Task: estimate the r²SCAN result for Gd3Si5 on a diamond (001) substrate.
Answer: interface energy 3.81 J/m²

Task: estimate the r²SCAN result for V2H on a GaAs (110) substrate.
Answer: interface energy 0.86 J/m²

Q: What does r²SCAN give for Pt3Sn on an AlGaN2 (0001) substrate?
A: The interface energy is 1.11 J/m².

Q: What does r²SCAN give for CoGa on GaAs(001)?
A: The interface energy is 1.07 J/m².

Q: What does r²SCAN give for AuGa2 on SiGe(001)?
A: The interface energy is 0.82 J/m².

Task: estimate the r²SCAN result for LaPt2 on Si(111).
Answer: interface energy -0.19 J/m²

Task: estimate the r²SCAN result for ErSi on Si(110).
Answer: interface energy 0.96 J/m²

Task: estimate the r²SCAN result for Pt3Sn on a Ge (001) substrate.
Answer: interface energy -0.12 J/m²